Within PBEsol+DMFT, the Cl_S defect (site 2 of 3) in ReMo3S6Te2 [Pmm2] (dopant: Cl, 16.7%) is found to have a maximum long-time d-shell magnetic moment in the paramagnetic phase of 0.061 Bohr magnetons and an instantaneous d-shell moment (maximum over sites) of 1.747 Bohr magnetons.
Within GGA-PBEsol, the (101) face of tetragonal Fe<sub>2</sub>CoB<sub>2</sub> [P4/mbm] (7.6 Å thin film) is found to have a work function φ of 4.72 eV.
Within MS2, a freestanding sheet of trigonal PoBiBr [P3m1] (1-layer slab) (remark: doubtful) is found to have an electron affinity (EA) of 3.91 eV.
Ruddlesden-Popper Ba<sub>2</sub>ZrO<sub>4</sub> [I4/mmm] was studied in RS-DDH, where its calculated largest spacing between adjacent energy levels near the Fermi level equals 5.288 eV and its calculated E<sub>gap</sub> (HOMO-LUMO) equals 5.288 eV.
Within GGA-PBEsol, N substituting for O (site 3 of 4) in CaZrTi2O7 [C2] (1 in 21) is found to have a substitutional energy of 5.52 eV.
monoclinic V<sub>5</sub>Mo<sub>7</sub> [C2/m] was studied in GGA-PBEsol, where its elastic-constant Debye temperature T<sub>D</sub> equals 449.5 K.
Within GAM, a neutral Pd-on-Zn antisite in Pd8Zn2P [P4/mmm] (44-atom cell, from the pure elements) (remark: doubtful: it includes the strain energy of another functional's geometry) is found to have an E<sub>form</sub> of 1.16 eV.
Within GGA-PBEsol, the (100) surface of VRh [Cmmm] (17.3 Å film) is found to have a surface formation energy of 3.23 J m-2.
trigonal CoPdNi<sub>4</sub> [P3m1] was studied in HSE, where its net magnetization equals 0.87 μB/atom.
A neutral In vacancy in Sr5Ag2In [Fmmm] (32-atom cell, from the pure elements) was studied in r²SCAN, where its E<sub>form</sub> equals 1.84 eV.
Within LDA (VWN), cubic Y<sub>2</sub>CuGa [Fm-3m] is found to have a calculated band gap of 0.00 eV.
The (100) face of tetragonal TiNi<sub>5</sub>Cu<sub>2</sub> [I4/mmm] (9.0 Å thin film) was studied in HSE, where its DOS within ~0.2 eV of E<sub>F</sub> equals 0.315 states/eV per atom.
Within PET-MAD-S 1.6+D3(BJ) (machine-learned potential), trigonal TiSi<sub>2</sub>C<sub>3</sub> [P3m1] (remark: without LO-TO splitting) is found to have a highest Γ-point phonon frequency of 857 1/cm.
Within HSE, a neutral N vacancy (next to 3 Hf, 1 Sc and 2 Zr) in ScHf2ZrN4 [P2/m] (32-atom cell, from the pure elements) (remark: doubtful: it includes the strain energy of another functional's geometry) is found to have an E<sub>form</sub> of 3.50 eV.
Within GGA-PBEsol, Zn<sub>Ge</sub> (site 3 of 3) in triclinic CaGe<sub>2</sub>O<sub>5</sub> (1 out of 8) is found to have a substitutional energy of 4.57 eV.
Within MACE-MPA-0 (machine-learned potential), monoclinic Bi<sub>2</sub>SO<sub>6</sub> [C2/c] is found to have a lowest optical phonon frequency at Γ (imaginary shown as negative) of 55.85 1/cm.